Computed values

| Crystal | System | Method | Remark | Result | lab value |
|---|---|---|---|---|---|
| a-Hf0.6Mg0.4O1.6 on top of 4H-SiC | - | r2SCAN with hybrid band edges | a learned potential made the glass; this method failed a lab check: barrier for electrons | electron barrier 0.804 eV | - |
| Cu3Au(111) on MgWO4(010) (wolframite structure) | - | r2SCAN+rVV10 with HSE06 band edges | - | electron barrier 1.06 eV | - |
| CuAu(101) on Nb2O5(110) (B-type pentoxide structure) | - | r2SCAN+rVV10 with HSE06 band edges | - | electron barrier 1.54 eV | - |
| TaSi2 on 6H-SiC(000-1) | - | r2SCAN with HSE06 band edges | this method failed its lab check | electron barrier 1.06 eV; hole barrier 1.85 eV | TaSi2 on SiC (6H): Schottky barrier for electrons 1.8 eV ((000-1) face, n-type, C-face, as-deposited contact) |
| MgAu(110) contact to Cu3NbS4(110) | - | r2SCAN+rVV10 with HSE06 band edges | this method failed a lab check: a barrier's change between two metals on one substrate | electron barrier 0.89 eV; hole barrier 1.69 eV | - |
| In2AsP(001) with a Nb5Si3 overlayer | - | r2SCAN with HSE06 band edges | this method failed its lab check | electron barrier -0.11 eV; hole barrier 0.86 eV | - |
| Pd(111) on a HfO2(111) (baddeleyite structure) substrate | - | r2SCAN+rVV10 with HSE06 band edges | - | electron barrier 2.47 eV | - |
| α-Ga2O3(11-20) with a Ti5Ge3 overlayer | - | r2SCAN with HSE06 band edges | this method failed its lab check | electron barrier 0.50 eV; hole barrier 4.13 eV | - |
| Cl as an interstitial at the interface of NiSi(101) on Si(111) | 1.95×10¹⁴ per cm² | hybrid DFT (HSE06) | another sort of site lies lower; a lone dopant may differ; an idealized interface; the same calculation in r2SCAN failed its lab check | electron barrier 0.79 eV; hole barrier 0.37 eV | - |
| beryllium replacing gallium at the HfN(111)-on-GaN(0001) interface | areal density 2.85 × 10¹⁴ cm⁻² | hybrid DFT (HSE06) | another sort of site lies lower; the cell has a built-in field; a lone dopant may differ; an idealized interface; the same calculation in r2SCAN failed its lab check on Si and Ge | electron barrier 1.73 eV; hole barrier 1.47 eV | - |
| ZnSe(001) with a Rh2Ge overlayer | - | r2SCAN with HSE06 band edges | this method failed a lab check: a barrier's change between two contacts on one III–V crystal; this method failed a lab check: a barrier's change between two nitrides or other such compounds on Si or Ge | electron barrier 1.12 eV; hole barrier 1.17 eV | - |
| TiN(001) contact to Si(001) with antimony substituted for silicon at the interface | areal density 1.35 × 10¹⁴ cm⁻² | DFT (r2SCAN) | a nearly equal site gives another shift; a lone dopant may differ; an idealized interface; this method failed its lab check | electron barrier 0.71 eV; hole barrier 0.07 eV | - |
| a-Hf2Sc2O7 on top of 4H-SiC | - | r2SCAN with hybrid band edges | a learned potential made the glass; this method failed a lab check: barrier for electrons | electron barrier 0.859 eV | - |
| GaP(110) with a ScSn2 overlayer | - | r2SCAN with HSE06 band edges | this method failed its lab check | electron barrier 1.17 eV; hole barrier 1.06 eV | - |
| P6/mmm NbAu2(10-10) on C2/c SrAl4O7(100) | - | r2SCAN+rVV10 with HSE06 band edges | this method failed a lab check: a barrier's change between two metals on one substrate | electron barrier 0.93 eV; hole barrier 4.66 eV | - |
| ZrRh3(110) contact to cubic LaAlO3(110) | - | r2SCAN+rVV10 with HSE06 band edges | this method failed a lab check: a barrier's change between two metals on one substrate | electron barrier 1.20 eV; hole barrier 3.66 eV | - |